* Mo3Si (Pm-3n), interstitial S, another low site, S next to 1 Si and 4 Mo, 1.33 Å from the nearest ideal Si site: PBEsol on rescaled r2SCAN geometries (remark: not checked against measurements) relative energy (above r2SCAN's most stable site, which has S next to 1 Si and 4 Mo, host Si displaced off the lattice sites; without zero-point energy) 0.01 eV
* TiAlN2 (I4_1/amd), interstitial S, another low site, S takes a site of N and pushes that atom out, S next to 3 Al and 3 Ti and 3 N, host N displaced off the lattice sites, 0.07 Å from the nearest ideal N site: r2SCAN+rVV10 on rescaled r2SCAN geometries (remark: not checked against measurements; the small cell strains the interstitial, raising its energy) relative energy (above r2SCAN's most stable site, which has S next to 3 Al and 3 Ti and 2 N, host N displaced off the lattice sites; without zero-point energy) 0.10 eV